At the PBE+D3 level, lithium iodide (space group No. 225) (remark: doubtful) shows a me* of 0.29 m₀.

According to r2SCAN, akimotoite (magnesium metasilicate) (space group No. 148) has a me* of 0.39 m₀.

At the PBE+D3 level, hexagonal Li3P (space group P63/mmc) (+1.5% biaxial strain in the (11-20) plane, other dimensions held) shows a me* of 0.30 m₀.

According to SCAN, MgZnO₂ (space group No. 115) (-2% biaxial strain in the (100) plane) has a me* of 0.29 m₀.

At the PBEsol level, CdZnS₂ (space group No. 115) (at 2 GPa) shows a me* of 0.15 m₀.

At the PBE level, BeZnS2 (space group P-4m2) (-0.5% uniaxial strain along [100]) shows a me* of 0.43 m₀.

According to PBEsol+SOC, antifluorite disodium selenide (space group No. 225) (at 3 GPa) has a me* of 0.23 m₀.

At the PBEsol level, InScAl₂N₄ (space group No. 166) shows a me* of 0.47 m₀.

According to PBEsol, HfSiC2 (space group P3m1) (-0.8% uniaxial strain along [1-100]) has a me* of 0.35 m₀.

At the r2SCAN level, half-Heusler TiNiSn (space group F-43m) (at 2.5 GPa) shows a me* of 0.77 m₀. When TiNiSn (half-Heusler, F-43m) is measured, the electron mass is 1.9 m_e (polycrystal, 1.3e+19 carriers per cm³, 298 K, density-of-states, derived from Seebeck coefficient and carrier density, minor Ti6Sn5 and Sn phases, Seebeck and Hall).

At the PBEsol level, zinc telluride (at 1.5 GPa) shows a me* of 0.09 m₀. In experiments on ZnTe (F-43m) at ambient pressure, the electron mass is 0.12 m_e (average weighted mass).

According to PBE+D3(BJ), disilicon dinitride oxide (space group No. 36) (at 12 GPa) has a me* of 0.50 m₀.